## α-cristobalite SiO2(101) with 4.9 single silanols per nm², N atom (in C4H13N2OZr; bonded to 2 C and Zr; accepting an H bond from O; one of 2 alike) of the adsorbed product of the step O-Zr(NMe2)3* + H2O → O-Zr(NMe2)2(OH)* + HNMe2 (earlier: Zr(NMe2)4 binds at O-H and loses NMe2 as HNMe2), coverage 0.61 per nm²
r²SCAN ΔSCF on r²SCAN+rVV10 geometries results
remark: its lab check passed, but had no case like this; the product may have lower forms
N 1s BE (vs. E_vac of the adsorbate-free surface, one-point calibration to experiment): 403.42 eV

## bare (0001) β-Si3N4, surface N atom (bonded to 2 Si, and to Zr of the adsorbate; 0.3 Å below the adsorbate-free surface's top heavy atom; one of 3 alike) beside intact adsorbed ZrCl4, coverage 0.67 per nm²
HSE06 ΔSCF on r²SCAN+rVV10 geometries results
remark: its lab check passed, but had no case like this; the surface is metastable, as it has a lower form
N 1s BE (vs. E_vac of the adsorbate-free surface, one-point calibration to experiment): 402.33 eV
EB(N 1s) − EB(substrate N 1s): -0.33 eV